Calculated properties

The (100) surface of HfZrN2O (I4mm) (6.0 Å film) was studied in DFT-LDA, where its CBM depth below vacuum equals 2.52 eV.

CdNaSbS3 (110) (C2/c) (8.5 Å film) was studied in hybrid DFT (HSE06), where its CBM depth below vacuum equals 3.95 eV.